compound; symmetry; functional; elastic constant C11 [GPa]; elastic constant C12 [GPa]; elastic constant C13 [GPa]; elastic constant C22 [GPa]; elastic constant C23 [GPa]; elastic constant C33 [GPa]
Pb2MnV2O8(OH); P2_1/m; r²SCAN+U; 108; 58.5; 31.0; 96.6; 56.3; 155
HfTaNiP; P2_1/m; DFT-r2SCAN; 361; 153; 130; 348; 151; 311